Computed values

## PtAl2 (Fm-3m), Ti migration by the vacancy mechanism, on Al's site, paired with a vacancy of Al, rich limits set by the pure elements or spontaneous vacancies, ignoring other compounds
RPBE on r2SCAN geometries results
remark: the same calculation in r2SCAN missed its lab check; diffusion in real samples may be far faster
diffusion activation energy at the equilibrium vacancy concentration under Pt-rich conditions: 1.75 eV
diffusion activation energy at the equilibrium vacancy concentration under Al-rich conditions: 3.07 eV

## ZrN (Fm-3m), K migration by the vacancy mechanism, on Zr's site, paired with a vacancy of Zr, rich limits set by the pure elements or spontaneous vacancies, ignoring other compounds
RPBE on r2SCAN geometries results
remark: the same calculation in r2SCAN missed its lab check; diffusion in real samples may be far faster
diffusion activation energy at the equilibrium vacancy concentration under Zr-rich conditions: 5.85 eV
diffusion activation energy at the equilibrium vacancy concentration under N-rich conditions: 3.88 eV

## IrSi (Pnma, orthorhombic), potassium diffusion by exchange with a vacancy, on Si's site, paired with a vacancy of Si, axes b < a < c, rich limits set by the pure elements or spontaneous vacancies, ignoring other compounds
RPBE on r2SCAN geometries results
remark: the same calculation in r2SCAN missed its lab check; the whole cell distorts, so it may depend on the cell's size; may not be converged with the cell's size; an upper bound; diffusion in real samples may be far faster
diffusion activation energy at the equilibrium vacancy concentration under Ir-rich conditions: 2.06 eV
diffusion activation energy at the equilibrium vacancy concentration under Si-rich conditions: 3.39 eV

## Ta (Im-3m, cubic), iron diffusion by exchange with a vacancy, on Ta's site, paired with a vacancy of Ta
optB86b-vdW on r2SCAN geometries results
remark: the same calculation in r2SCAN missed its lab check on differences between solutes
activation energy of diffusion with equilibrium vacancies: 4.38 eV
extrinsic diffusion activation energy (fixed vacancy concentration): 1.19 eV

## NiSi (Pnma, orthorhombic), platinum diffusion by exchange with a vacancy, starting from Pt on Si's site and a vacancy of Si, whose lowest pair has Pt moved to Ni's site, axes b < a < c, rich limits set by the pure elements or spontaneous vacancies, ignoring other compounds
r2SCAN results
remark: this method missed its lab check; may not be converged with the cell's size; diffusion in real samples may be far faster
diffusion activation energy at the equilibrium vacancy concentration under Ni-rich conditions: 1.74 eV
diffusion activation energy at the equilibrium vacancy concentration under Si-rich conditions: 2.69 eV

## MoN (Pnma, orthorhombic), scandium diffusion by exchange with a vacancy, on Mo's site, paired with a vacancy of Mo, axes b < c < a, rich limits set by the pure elements or spontaneous vacancies, ignoring other compounds
RPBE on r2SCAN geometries results
remark: the same calculation in r2SCAN missed its lab check; the perfect host can distort, which makes this less sure; a structure wasn't relaxed in its final electronic state; diffusion in real samples may be far faster
diffusion activation energy at the equilibrium vacancy concentration under Mo-rich conditions: 2.95 eV
diffusion activation energy at the equilibrium vacancy concentration under N-rich conditions: 2.51 eV

## AlCTa2 (P63/mmc, hexagonal), nickel diffusion by exchange with a vacancy, on Al's site, paired with a vacancy of Al
optB86b-vdW on r2SCAN geometries results
remark: the same calculation in r2SCAN missed its lab check; a lower path may be missing; diffusion in real samples may be far faster
Q with thermal equilibrium vacancies (relative to bulk Al): 3.70 eV

## NTa (P-62m, hexagonal), rhodium diffusion by exchange with a vacancy, on Ta's site, paired with a vacancy of Ta, rich limits set by the pure elements or spontaneous vacancies, ignoring other compounds
PBEsol on r2SCAN geometries results
remark: the same calculation in r2SCAN missed its lab check; may not be converged with the cell's size; diffusion in real samples may be far faster
diffusion activation energy at the equilibrium vacancy concentration under Ta-rich conditions: 6.59 eV
diffusion activation energy at the equilibrium vacancy concentration under N-rich conditions: 3.90 eV

## Ni2Si (Pnma, orthorhombic), sodium diffusion by exchange with a vacancy, on Ni's site, paired with a vacancy of Ni, axes b < a < c, rich limits set by the pure elements or spontaneous vacancies, ignoring other compounds
PBEsol on r2SCAN geometries results
remark: the same calculation in r2SCAN missed its lab check; diffusion in real samples may be far faster
diffusion activation energy at the equilibrium vacancy concentration under Ni-rich conditions: 2.52 eV
diffusion activation energy at the equilibrium vacancy concentration under Si-rich conditions: 1.58 eV

## RhSi (Pnma, orthorhombic), vanadium diffusion by exchange with a vacancy, on Rh's site, paired with a vacancy of Rh, axes b < a < c, rich limits set by the pure elements or spontaneous vacancies, ignoring other compounds
RPBE on r2SCAN geometries results
remark: the same calculation in r2SCAN missed its lab check; an upper bound; diffusion in real samples may be far faster
diffusion activation energy at the equilibrium vacancy concentration under Rh-rich conditions: 5.19 eV
diffusion activation energy at the equilibrium vacancy concentration under Si-rich conditions: 3.61 eV

## CHf (Fm-3m, cubic), gold diffusion by exchange with a vacancy, on C's site, paired with a vacancy of C, rich limits set by the pure elements or spontaneous vacancies, ignoring other compounds
PBEsol on r2SCAN geometries results
remark: the same calculation in r2SCAN missed its lab check; diffusion in real samples may be far faster
diffusion activation energy at the equilibrium vacancy concentration under Hf-rich conditions: 3.62 eV
diffusion activation energy at the equilibrium vacancy concentration under C-rich conditions: 4.84 eV

## AlOs (Pm-3m, cubic), gold diffusion by exchange with a vacancy, on Os's site, paired with a vacancy of Os, rich limits set by the pure elements or spontaneous vacancies, ignoring other compounds
r2SCAN results
remark: this method missed its lab check; an upper bound; diffusion in real samples may be far faster
diffusion activation energy at the equilibrium vacancy concentration under Os-rich conditions: 4.34 eV
diffusion activation energy at the equilibrium vacancy concentration under Al-rich conditions: 3.45 eV

## Mo3Si (Pm-3n, cubic), rhodium diffusion by exchange with a vacancy, on Mo's site, paired with a vacancy of Mo, rich limits set by the pure elements or spontaneous vacancies, ignoring other compounds
PBEsol on r2SCAN geometries results
remark: the same calculation in r2SCAN missed its lab check; an upper bound; diffusion in real samples may be far faster
diffusion activation energy at the equilibrium vacancy concentration under Mo-rich conditions: 4.51 eV
diffusion activation energy at the equilibrium vacancy concentration under Si-rich conditions: 4.02 eV

## AlSc (Pm-3m, cubic), niobium diffusion by exchange with a vacancy, on Sc's site, paired with a vacancy of Sc, rich limits set by the pure elements or spontaneous vacancies, ignoring other compounds
RPBE on r2SCAN geometries results
remark: the same calculation in r2SCAN missed its lab check; the whole cell distorts, so it may depend on the cell's size; diffusion in real samples may be far faster
diffusion activation energy at the equilibrium vacancy concentration under Sc-rich conditions: 2.34 eV
diffusion activation energy at the equilibrium vacancy concentration under Al-rich conditions: 1.47 eV

## MoSi2 (I4/mmm, tetragonal), vanadium diffusion by exchange with a vacancy, on Mo's site, paired with a vacancy of Mo, rich limits set by the pure elements or spontaneous vacancies, ignoring other compounds
RPBE on r2SCAN geometries results
remark: the same calculation in r2SCAN missed its lab check; may not be converged with the cell's size; an upper bound; diffusion in real samples may be far faster
diffusion activation energy at the equilibrium vacancy concentration under Mo-rich conditions: 9.40 eV
diffusion activation energy at the equilibrium vacancy concentration under Si-rich conditions: 8.02 eV

## Hf (P63/mmc), Si migration by the vacancy mechanism, on Hf's site, paired with a vacancy of Hf
PBEsol on r2SCAN geometries results
remark: the same calculation in r2SCAN missed its lab check on differences between solutes
activation energy of diffusion with equilibrium vacancies: 3.36 eV
extrinsic diffusion activation energy (fixed vacancy concentration): 1.00 eV